First-principles data

compound	symmetry	functional	mean atomic volume [Å³/atom]
WCrN2	#156	DFT (PBE)	11.2